Calculated properties

Within r2SCAN, Ca8Pt3Au2 [Cmmm] is found to have a bare conduction-electron plasma energy E$_{p}$ of 2.96 eV, a smallest eigenvalue of the unscreened plasma frequency tensor of 2.84 eV, a lowest bulk plasmon energy of 10.02 eV, a quasi-static Q$_{LSPR}$ (−ε$_{1}$/ε$_{2}$) at 633 nm of 0.97, a solar-weighted absorptance of an optically thick sample of 38 % and a visible light transmittance of a 10 nm film of 46 %.